tetragonal IrRhGa8Al2 (I422) / SCAN (remark: doubtful: it includes the strain energy of another functional's geometry) / alloy formation enthalpy from the I4/mcm parent compounds IrGa4Al and RhGa4Al -1.423 meV/atom